First-principles data

[HSE06 hybrid DFT] Ge1 Ir2 La1 Si1 (space group I4mm, #107): density of electronic states g(E) within roughly 0.2 eV on either side of the Fermi level = 0.242 states/eV per atom